First-principles data

When Na2AgAuTe2 [P-6m2] is calculated with DFT-PBEsol, the enthalpy of formation is -0.48 eV atom⁻¹.
We ran optB88-vdW on HfMoS₄ [Pm] and found that its enthalpy of formation is -1.26 eV atom⁻¹.
When CuAu₂AsSe₄ [I-42m] is calculated with MACE-MPA-0 (machine-learned potential), the enthalpy of formation is -0.02 eV atom⁻¹.
We ran DFT-r2SCAN on NiPt₃ [Pmmm] and found that its enthalpy of formation is -0.05 eV atom⁻¹.
We ran MACE-MPA-0 (machine-learned potential) on Ga₅N₄Sb [I-4m2] (remark: doubtful: it relaxed to a cell whose proportions differ from the given one's by over 8%) and found that its enthalpy of formation is -0.28 eV atom⁻¹.
We ran PET-OMat-S (machine-learned potential) on MoFe₅ [C2/m] and found that its enthalpy of formation is 0.03 eV atom⁻¹.
We ran r²SCAN+rVV10 on AlInO₂Cl₂ [Pmm2] (remark: doubtful: it includes the strain energy of another functional's geometry) and found that its enthalpy of formation is -2.12 eV atom⁻¹.
We ran optB88-vdW on MoRuRhPt [Pmmm] and found that its enthalpy of formation is -0.18 eV atom⁻¹.
We ran optB88-vdW on CaSn₂Se₂S [Amm2] and found that its enthalpy of formation is -1.10 eV atom⁻¹.
We ran vdW-DF2 on PdV [Pm-3m] and found that its enthalpy of formation is 0.04 eV atom⁻¹.
We ran PET-OMat-S (machine-learned potential) on SrPdZn3 [I4mm] and found that its enthalpy of formation is -0.40 eV atom⁻¹.
We ran MACE-MPA-0 (machine-learned potential) on Ta₃NbW₂Mo₂ [I4mm] and found that its enthalpy of formation is -0.13 eV atom⁻¹.